r2SCAN+U+rVV10 predicts that trigonal IrNiRbCl6 (P312) has a TCW of 0.48 K.
r2SCAN meta-GGA predicts that monoclinic Pt5Pd4Rh2 (C2/m) has a formation energy from the elements of -0.02 eV per atom.
r2SCAN+U gives trigonal NpNaCsI6 (P-31c) a formation energy from the elements of -1.36 eV per atom.
r2SCAN+rVV10 predicts that tetragonal In2ZnCsCl5 (I4/mcm) has a Cs 5p orbital occupancy per atom of 6.0, a centre of gravity of the occupied Cs 5p states with respect to the top of the valence band of -7.25 eV, a Zn 3d orbital occupancy per atom of 10, a centre of gravity of the occupied Zn 3d states with respect to the top of the valence band of -6.55 eV, an In 5s orbital occupancy per atom of 1.9 and a centre of gravity of the occupied In 5s states with respect to the top of the valence band of -2.17 eV.